Sc3WRu4 in P4/mmm, (421) surface / DFT (r2SCAN) / E_surf: 2.54 J/m2
triclinic HfGe8Si3Se24 (122) in P1, triclinic / r2SCAN+rVV10 (remark: perhaps lowered by a distortion) / E_surf: 0.57 J/m2
orthorhombic Na5Mg10In4GaTe20 (210) in Pmn2_1, orthorhombic / r2SCAN+rVV10 / E_surf: 0.40 J/m2
orthorhombic GaTeCl (010) in Pnnm, orthorhombic / r2SCAN+rVV10 / E_surf: 0.13 J/m2
orthorhombic Cs12Ag5BiAuTa5Te20Se4 (010) in F222, orthorhombic / DFT (r2SCAN) / E_surf: 0.10 J/m2
monoclinic Ca2Zr3O8 (31-1) in C2/m, monoclinic / DFT (r2SCAN) / E_surf: 0.91 J/m2
hexagonal Ir2CuB (20-21) in P6_3/mmc, hexagonal / DFT (r2SCAN) / E_surf: 2.20 J/m2
Cu3Ta4O12 in C2/m, (110) surface / DFT (r2SCAN) / E_surf: 0.71 J/m2
cubic MgTaZn6 (100) in Fm-3m, cubic / DFT (r2SCAN) / E_surf: 1.61 J/m2
monoclinic lead niobate (PbNb2O6) in C2/c, monoclinic, (11-1) surface / DFT (r2SCAN) / E_surf: 0.66 J/m2
dehydroxylated pyrophyllite (Al2Si4O11) in P-1, triclinic, (001) surface / r2SCAN+D4 / E_surf: 0.12 J/m2
orthorhombic titanium diphosphide (TiP2) in Pnma, orthorhombic, (011) surface / DFT (r2SCAN) / E_surf: 1.20 J/m2
Y2FeSbO7 in Imma, (031) surface / r2SCAN+U (remark: may be polar) / E_surf: 1.30 J/m2
orthorhombic RbCuTe (110) in Cmcm, orthorhombic / DFT (r2SCAN) / E_surf: 0.17 J/m2
NiAl2GeO6 in R3, (01-15) surface / r2SCAN+U / E_surf: 1.70 J/m2
orthorhombic cesium thioantimonate(V) (Cs3SbS4) in Pnma, orthorhombic, (210) surface / r2SCAN+rVV10 / E_surf: 0.29 J/m2
tetragonal Fe2Ga (110) in P4/mmm, tetragonal / DFT (r2SCAN) / E_surf: 2.00 J/m2
monoclinic YNiZn11 (110) in C2/m, monoclinic, NM calculation / DFT (r2SCAN) / E_surf: 1.18 J/m2
monoclinic BiHgO2Cl (100) in P2_1/m, monoclinic / r2SCAN+rVV10 / E_surf: 0.37 J/m2
InBr in Cmcm, (101) surface / r2SCAN+rVV10 / E_surf: 0.22 J/m2
Ga8Al7PbAs16 in Fmm2, (100) surface / DFT (r2SCAN) (remark: may be polar) / E_surf: 0.66 J/m2
monoclinic Sc2Ga4O9 (60-1) in C2/m, monoclinic / DFT (r2SCAN) / E_surf: 0.96 J/m2
monoclinic CsNaGe2O5 (001) in P2_1/c, monoclinic / DFT (r2SCAN) / E_surf: 0.35 J/m2
trigonal Ba3Cu4P2 (10-13) in P-3m1, trigonal / r2SCAN+rVV10 / E_surf: 0.75 J/m2